First-principles data

We ran r2SCAN meta-GGA on As_Se in CdHgSeTe [R3m] (1 in 7) and found that its calculated energy gap between occupied and unoccupied states is 0.000 eV. We ran r2SCAN+D3(BJ) on neutral Cd_Zn (site 2 of 2) in CdZnO2 [P3m1] (32-atom cell) and found that its calculated energy gap between occupied and unoccupied states is 0.180 eV. We ran HSE06 hybrid DFT on neutral Mn_i in MnS (manganese monosulfide) [Cmc2_1] (32-atom cell) and found that its calculated energy gap between occupied and unoccupied states is 0.766 eV, its net spin magnetisation per cell is 3 Bohr magnetons and its largest local magnetic moment (spin contribution) is 4.218 Bohr magnetons. When In5GaN6 [P3m1] is calculated with r2SCAN meta-GGA, the calculated energy gap between occupied and unoccupied states is 0.077 eV.